{"formula": "Ag1 Au3 S2", "sg": "R3̄m", "xc": "HSE06", "theoretical least direct gap [eV]": 2.37}
{"formula": "RbGeBr₃ (rubidium germanium tribromide)", "sg": "Amm2", "xc": "r²SCAN+rVV10", "theoretical least direct gap [eV]": 0.71}
{"formula": "C-type yttrium(III) oxide", "xc": "HSE06", "theoretical least direct gap [eV]": 5.68, "experiment": "band gap 5.6 eV (cubic)"}
{"formula": "NaCdO(OH)", "sg": "Cmcm", "xc": "HSE06", "theoretical least direct gap [eV]": 3.03}
{"formula": "Br5 Cs3 H1 K1", "sg": "P4mm", "xc": "HSE06", "theoretical least direct gap [eV]": 5.54}
{"formula": "ErOCl", "sg": "R-3m", "xc": "r²SCAN+rVV10", "remark": "4f levels left out", "theoretical least direct gap [eV]": 5.38}
{"formula": "Nb1 O6 Sb1 Ti1", "sg": "P2₁/c", "xc": "HSE06", "theoretical least direct gap [eV]": 3.26}
{"formula": "Ge1 Li2 Zn1", "sg": "F4̄3m", "xc": "HSE06", "theoretical least direct gap [eV]": 1.24, "density [g/cm³]": 4.40, "energy above competing phases [meV/atom]": 16, "experiment": "Ge1 Li2 Zn1 (low-temperature β, Li2ZnSi type, P-3m1): density 3.77 g/cm³ (X-ray density, X-ray diffraction)"}
{"formula": "KF5", "sg": "Imm2", "xc": "r²SCAN+rVV10", "theoretical least direct gap [eV]": 2.96}
{"formula": "SrPtP2", "sg": "Cmcm", "xc": "HSE06", "theoretical least direct gap [eV]": 0.54}
{"formula": "AgIn2Se3I", "sg": "P1", "xc": "HSE06", "theoretical least direct gap [eV]": 1.81}
{"formula": "Ca2 Cu1 P3 Zn2", "sg": "P6₃/mmc", "xc": "HSE06", "theoretical least direct gap [eV]": 1.28}
{"formula": "Cd3Te3O8Cl2", "sg": "P21212", "xc": "HSE06", "theoretical least direct gap [eV]": 3.53, "theoretical band gap with spin-orbit coupling [eV]": 3.50}
{"formula": "RbNa2AgO2", "sg": "Pnnm", "xc": "HSE06", "theoretical least direct gap [eV]": 3.27}
{"formula": "K4 Pt1 Te2", "sg": "R3̄m", "xc": "HSE06", "theoretical least direct gap [eV]": 2.26}
{"formula": "Cl1 N1 Si1", "sg": "Pmmn", "xc": "HSE06", "theoretical least direct gap [eV]": 3.49}